DFT results

RaB₆ (Pm3̄m) by HSE06 => calculated E_gap 0.72 eV
BaSnS2 (P21/c) by strained cells' stresses (r2SCAN+rVV10) => longitudinal elastic modulus (AMSET input) 56 GPa
Pd₅Ge (C2/m) by r2SCAN => product λ⟨ω²⟩ of EPC constant and mean square phonon frequency in r2SCAN, with any SOC correction 49 meV², Allen–Dynes logarithmic average frequency 12.7 meV
AlZnYGe₂ (P3m1), (101̄1) facet by r2SCAN => γ_surf 0.72 J/m2
Y₃SiTe₂ (Immm), (010) facet by r2SCAN+rVV10 => γ_surf 0.70 J/m2
ZrMnO₃ (R3̄) by r2SCAN => net spin moment 0.00 Bohr magnetons per atom
BaSrCoN2 (C2/m) by Boltzmann equation in r2SCAN (remark: without scattering by spins) => ratio of κ_L in the most conductive direction to that in the least conductive at 300 K (Boltzmann transport, r²SCAN) 1.71, smallest principal value of the lattice thermal conductivity tensor at 300 K from the Boltzmann transport equation with r²SCAN 2.73 W/m-K, Tr(κ_L)/3 at 300 K from DFT (r2SCAN) and the Boltzmann transport equation 3.80 W/m-K
ZrSc₈N₆ (R3̄) by r2SCAN => cell volume per atom 14.2 Å3/atom
Mo₈W₂Nb (C2/m), (401̄) facet by r2SCAN => γ_surf 3.32 J/m2
TiLiKF₆ (P2₁/c) by at 0 K, the Pockels tensor => maximum r_ij^S 0.00 pm/V, n³r^S in the optimum orientation 0.0 pm/V, maximum clamped n³r/ε (ε along the applied field) 0.00 pm/V
IrZr₃N (Cmcm) by r2SCAN+rVV10, from the optical spectrum => Drude plasma frequency 3.37 eV
In₃SbTe₂ (Immm) by r2SCAN => cell volume per atom 29.4 Å3/atom
PdAsTe (P2₁3) by rev-vdW-DF2 => formation energy from the elements -0.30 eV atom⁻¹
Cd4Te3S (Pmn21), gap: HSE06 by r2SCAN+rVV10 with the gap of HSE06, with independent particles => thickness giving an optical density (OD) of 3 at a wavelength of 193 nm 49 nm, film RI at 193 nm 2.02, optical constant k of the film at 193 nm 2.14
Al₅Ca₅Sb (P6̄m2), (0001) facet by r2SCAN => γ_surf 0.48 J/m2
Gd₆C₃Cl₅ (C2/m) by r2SCAN => compression modulus 52 GPa
Y₂BaO₂ (I4/mmm) by r2SCAN+rVV10 => shear modulus 19 GPa, Young modulus 48 GPa
TlAs₃O₈ (P3̄) by HSEsol => cell volume per atom 14.5 Å3/atom
FeTaGe (Pnma), non-spin-polarized by r2SCAN => calculated E_gap 0.00 eV
SnPt₃Tl₂S₆ (P3̄m1) by r2SCAN => formation energy from the elements -0.60 eV atom⁻¹
MnTaGe (P6̄2m) by r2SCAN => mass density 11.40 g/cm^3, E_hull (compound itself excluded from the hull) -35 meV atom⁻¹, cohesive energy E_c 5.36 eV atom⁻¹, DOS at E_F 0.40 per eV per atom
VMo7 (P4/mmm) by PBEsol => resistivity ρ at 300 K 6.1 μΩ·cm
RuMo₂Nb₃ (P3̄m1) by r2SCAN => formation energy from the elements -0.24 eV atom⁻¹
Ni₄CoLa (Cmmm), (100) facet by r2SCAN => γ_surf 1.84 J/m2
SrMgN (Cmcm) by r2SCAN, for the best-conducting or the mean polarisation => photon energy for an interband contribution of 1 to the imaginary permittivity (light polarized along the best-conducting direction or polarization-averaged) 2.11 eV, lowest plasmon energy for the electric field along the most conductive direction or averaged over directions 1.70 eV
MoCu₂O₅ (C2/m) by r2SCAN with independent particles and HSE06's gap, at long wavelengths => long-wavelength birefringence in the independent-particle approximation 0.076, index of refraction n(λ → ∞) at the independent-particle level 2.14
defect chalcopyrite Al₂ZnTe₄, carriers: holes by full matrix elements in PBEsol, on HSE06's bands => hole mobility μ_h (full matrix elements) 84 cm2/V·s
LaPt6B2 (R-3m) by r2SCAN => formation energy from the elements -0.73 eV atom⁻¹
DyIrGe (Pnma) by r2SCAN => formation energy from the elements -1.03 eV atom⁻¹
Ti₅O (C2/c) by r2SCAN => mass density 4.75 g/cm^3, E_hull (compound itself excluded from the hull) 12 meV atom⁻¹, cohesive energy E_c 5.39 eV atom⁻¹, DOS at E_F 0.64 per eV per atom
Hg4ZnTe5 (R3m) by HSE06+D3 => calculated min. direct gap 0.34 eV, mass density 7.75 g/cm^3, E_hull (compound itself excluded from the hull) 12 meV atom⁻¹
jadeite (AlNaSi₂O₆) (C2/c) by HSE06 => calculated min. direct gap 7.43 eV